Computed values

compound & space group & system & functional & remark & energy relative to the ordered P-42m structure [meV per atom] \\
\hline
SnGeSi6 & Cm, #8 & ordering with Cm symmetry, 67% of pairs unlike & MS2 & doubtful: it includes the strain energy of another functional's geometry & -6.480 \\